Computed values

We ran GGA-PBEsol on an atomically thin sheet of ordered Mo0.75W0.25S2 and found that its CBM depth below vacuum is 4.1 eV.
We ran GGA-PBE on a (11-20)-oriented LaTiTaO6 surface in P312 (5.3 Å thick layer) and found that its CBM depth below vacuum is 3.8 eV.
When a (100)-oriented ordered Ge0.5Si0.5O2 surface in Cmmm (6.1 Å thick layer) is calculated with HSE06@PBE, the CBM depth below vacuum is 4.7 eV.
We ran GGA-PBEsol on a (100)-oriented GeSiN2O surface in P2_1 (14.4 Å thick layer) and found that its CBM depth below vacuum is 3.9 eV.
When a (0001)-oriented beta-Ge3N4 surface (4.7 Å thick layer) is calculated with PBE+D3, the CBM depth below vacuum is 5.8 eV.
We ran LDA on a (100)-oriented BaBiO2Cl surface in Cmcm (8.7 Å thick layer) and found that its CBM depth below vacuum is 3.3 eV.
We ran r²SCAN on a (010)-oriented Ta2O5 surface in Pmmn (19.5 Å thick layer) and found that its CBM depth below vacuum is 4.4 eV. In experiments on Ta2O5 (phase not stated), the electron affinity is 3.3 eV.
When a slab model of the (110) surface of BaS (thickness ~11 Å, Ca replacing the outermost Ba atoms) is calculated with GGA-PBEsol, the CBM depth below vacuum is 3.1 eV.
We ran GGA-PBE on the (010) surface of Pb3Se2Te in P21/m (4.4 Å film) and found that its CBM depth below vacuum is 3.2 eV.
We ran r²SCAN on a (010)-oriented Cd5HgS6 surface in Cm (12.6 Å thick layer) and found that its CBM depth below vacuum is 4.5 eV.
When a (010)-oriented ordered In0.2Ga0.4Al0.4As surface in Cm (4.1 Å thick layer) is calculated with r²SCAN, the CBM depth below vacuum is 3.6 eV.
When a sheet of Cr2SOBr2 is calculated with rev-vdW-DF2 (remark: doubtful), the CBM depth below vacuum is 5.4 eV.
When an atomically thin sheet of Sb2Te3 in R-3m (2 ML) is calculated with PBE+D3(BJ), the CBM depth below vacuum is 4.2 eV.
We ran LAK on a (10-10)-oriented wurtzite AlP surface (13.4 Å thick layer) and found that its CBM depth below vacuum is 3.7 eV.
When a (11-20)-oriented ordered MgS0.8Se0.2 surface in R3m (6.0 Å thick layer) is calculated with HSE, the CBM depth below vacuum is 2.8 eV.
We ran GGA-PBE on a (001)-oriented NaLuO2 surface in I4_1/amd (10.1 Å thick layer) and found that its CBM depth below vacuum is 1.5 eV.
When a (11-20)-oriented 2H-ZnSe surface (6.0 Å thick layer) is calculated with HSE06@PBE, the CBM depth below vacuum is 3.3 eV. As measured, ZnSe (F-43m) has an electron affinity of 4.09 eV (approximate value).
We ran HSE06@PBE on the (001) surface of LuTaO4 in P2/c (7.9 Å film) and found that its CBM depth below vacuum is 2.6 eV.
We ran HSE06@PBE on a (11-20)-oriented GaAl2As3 surface in P3m1 (8.0 Å thick layer) and found that its CBM depth below vacuum is 3.9 eV.
When an atomically thin sheet of r-BN (3 ML) is calculated with PBE0@PBE (remark: doubtful), the CBM depth below vacuum is 0.5 eV. Measurements on BN (cubic, F-43m) find an electron affinity of -0.3 eV.
We ran WC on a (110)-oriented SC16 GaAs surface in Pa-3 (7.3 Å thick layer) (remark: doubtful: the cells may differ in a second way, such as a distortion that only some of them made, so their differences needn't come from the stated change) and found that its CBM depth below vacuum is 4.1 eV. Measurements on GaAs (F-43m) find an electron affinity of 4.07 eV (single crystal, (110) face, photoelectric threshold minus gap).
We ran PBE+D3(BJ) on an atomically thin sheet of ordered WS1.5Se0.5 in Pmn2_1 (3 ML) (remark: doubtful) and found that its CBM depth below vacuum is 4.7 eV.
When a (10-10)-oriented wurtzite CdSe surface (7.6 Å thick layer) is calculated with r²SCAN, the CBM depth below vacuum is 4.3 eV. Measurements on CdSe (P63mc) find an electron affinity of 4.95 eV (approximate value).
When the (010) surface of alpha-SnS in Pnma (4.0 Å film) is calculated with r²SCAN, the CBM depth below vacuum is 3.8 eV. Experiment gives SnS (Pnma) an electron affinity of 3.65 eV (single crystal, 300 K, XPS and IPES).